DFT results

Calculations on the initial uptake of (ethylcyclopentadienyl)(pyrrolyl)ruthenium with no inhibitor on pair of bare Ru(0001) and, as its reference, amorphous TiO2 with 4.1 OH/nm² (precursor pressure at the surface 10 Pa) with transition-state theory on r2SCAN+rVV10 (no better than guessing on published processes) (remark: this method missed its lab check on sticking probabilities; first steps on ideal surfaces, not a film's selectivity; one patch of a glass that a learned potential made; this approach missed its lab check on selectivity; uptake on Ru(0001) may be too high) yield a log10(R_Ru(0001)/R_TiO2) for uptake at 150 °C of 0.0, a log10(R_Ru(0001)/R_TiO2) for uptake at 250 °C of 0.2 and a log10(R_Ru(0001)/R_TiO2) for uptake at 350 °C of 0.8.